DFT results

Ni4Pt4FeMn [P2/m] by PBEsol+SOC (remark: not the ground state; doubtful: it includes the strain energy of another functional's geometry) → energy of mixing ΔE_mix (reference states: FePt2Ni2 and MnPt2Ni2, both in space group R-3m) 4.075 meV per atom